According to r2SCAN+rVV10, bare Mo(100) (0.79 nm² cell) (remark: r2SCAN+rVV10's magnetism here may be an artefact) has a vacuum level relative to the Fermi level of 4.15 eV.